## Ti₃C₂H (space group No. 164)
r²SCAN results
remark: the magnetic order is undecided
magnetic moment per atom: 0.00 μB per atom

## Sn₅PoTe₄ (space group No. 107)
r²SCAN+rVV10 results
shear elastic modulus: 17 GPa
Young's modulus of elasticity: 44 GPa

## intermetallic HfPd₅Al₂ (space group No. 139)
r²SCAN results
ρ: 10.61 g/cm^3
energy relative to competing phases: 9 meV per atom
atomisation energy per atom: 5.16 eV/atom
DOS at the Fermi level: 0.26 per eV per atom

## MgZn₃S₄ (magnesium zinc sulfide) (space group No. 215), temperature: 300
Boltzmann equation in r²SCAN+rVV10 results
isotropically averaged lattice contribution to the thermal conductivity at room temperature (vdW-corrected r2SCAN): 20.8 W m-1 K-1
smallest principal value of the lattice thermal conductivity tensor at room temperature from the Boltzmann transport equation with r²SCAN: 20.84 W m-1 K-1
lattice thermal conductivity anisotropy ratio κ_max/κ_min at room temperature (BTE, r2SCAN): 1.00
mean relative phonon linewidth at room temperature (BTE, r2SCAN): 1.41 %
relative coherence contribution to the lattice thermal conductivity at room temperature (BTE, r2SCAN): 1.14 %

## MgSe (magnesium selenide) (space group No. 194)
r²SCAN+rVV10 results
atomic volume: 24.3 Å3/atom

## TiNbO4 (space group C2/c)
r²SCAN+U results
remark: the magnetic order is undecided
energy gain of the FM state over the most stable alternative spin configuration: 0.0 meV per magnetic atom

## HfZr₅N₈ (hafnium zirconium nitride) (space group No. 11), (30-2) face
r²SCAN results
remark: may be polar
surface energy per unit area: 1.89 J m-2

## W2As4Te3Se (space group Pm)
r²SCAN+rVV10 results
magnetic moment per atom: 0.00 μB per atom

## GaSe (space group I4/mcm)
r²SCANh results
magnetic moment per atom: 0.00 μB per atom

## BaW₆Br₃Cl₁₁ (space group No. 4)
HSE results
calculated smallest direct gap: 4.31 eV
calculated band gap with SOC: 4.08 eV

## Ca₂Pr₃As₄Br (space group No. 166), temperature: 300
Boltzmann equation in r²SCAN+rVV10 results
remark: without scattering by electrons
orientation-averaged phonon thermal conductivity at room temperature from r²SCAN Boltzmann transport calculations: 2.98 W m-1 K-1
smallest principal value of the lattice thermal conductivity tensor at room temperature from r²SCAN with van der Waals interactions: 1.20 W m-1 K-1
maximum-to-minimum directional phonon thermal conductivity ratio at room temperature from vdW-corrected r²SCAN: 3.2

## ZrN (zirconium nitride) (space group No. 194), (10-11) face
r²SCAN results
surface energy per unit area: 2.27 J m-2

## CsZnGaSb₂ (cesium zinc gallium antimonide) (space group No. 119)
HSE results
ΔEf: -0.35 eV/atom

## K₃Lu(AsO₄)₂ (space group No. 164)
r²SCAN+rVV10 results
atomic volume: 15.2 Å3/atom

## TaSbO4 (space group Pna21)
Meep, on r²SCAN with the gap of HSE06 results
efficiency η of a metalens zone (λ = 365 nm): 86 %

## OsPtP₄ (osmium platinum phosphide) (space group No. 4), (001) face
r²SCAN results
remark: may be polar
surface energy per unit area: 1.37 J m-2

## Rb3TlRe4Te10 (space group R3), temperature: 300
r²SCAN+rVV10 results
c-axis lattice thermal conductivity at room temperature from the Boltzmann transport equation with r2SCAN: 0.19 W m-1 K-1

## Rb₄Cu₂HgO₄ (rubidium copper mercury oxide) (space group No. 12)
r²SCAN+U results
magnetic moment per atom: 0.00 μB per atom

## Mg₃InAsSe₃ (space group No. 160), (11-20) face
r²SCAN results
surface energy per unit area: 0.55 J m-2

## BeGe₄O₉ (space group No. 6), temperature: 300
HSE results
κL along the highest-κL direction (BTE, HSE06, 300 K): 42.81 W m-1 K-1
average lattice thermal conductivity without isotope scattering at room temperature from the Boltzmann transport equation using HSE06: 28.37 W m-1 K-1
proportion of heat-carrying phonon scattering due to 4-phonon interactions at room temperature (Peierls-Boltzmann equation, HSE06 hybrid functional): 2.4 %
Λ50 at room temperature (phonon BTE, HSE06): 86.2 nm
κ_lat (a axis, 300 K, HSE06 BTE): 15.25 W m-1 K-1
κ_lat along the b axis at room temperature from the phonon Boltzmann equation in HSE06: 42.81 W m-1 K-1

## LaInS₂ (lanthanum indium sulfide) (space group No. 166)
a fit to the RPA's screening (on r²SCAN's bands) results
inverse screening length: 1.21 Å⁻¹

## V₂Mo₂O₁₁ (vanadium molybdenum oxide) (space group No. 12)
Meep, on r²SCAN+U with the gap of HSE06 results
WGP extinction ratio at 248 nm: 47.4 dB
wire grid polarizer transmission (248 nm): 41 %

## Ti₂Be₂C₃ (titanium beryllium carbide) (space group No. 164)
r²SCAN results
ρ: 4.09 g/cm^3
energy relative to competing phases: 3 meV per atom
atomisation energy per atom: 6.36 eV/atom
DOS at the Fermi level: 0.08 per eV per atom

## intermetallic Ba₄IrIn (space group No. 15)
r²SCAN results
maximum local magnetic moment: 0.14 Bohr magnetons
saturation magnetic polarisation Js: 0.00 T
spin polarization ratio at the Fermi energy (absolute value): 34 %
energy gain of the FM state over the most stable alternative spin configuration: 7 meV per magnetic atom